First-principles data

rhombohedral GaAlO3 in R3c, no. 161, Ga-site Ge (Ge_Ga), site fraction 1/8 by DFT-PBEsol → energy of substitution 2.72 eV
TiMo3S4Se4 in Pmm2, neutral Mo vacancy (site 1 of 3), 24-atom cell, from the pure elements by SevenNet-l3i5 (machine-learned potential) (remark: doubtful: it includes the strain energy of another functional's geometry) → ΔEf 3.25 eV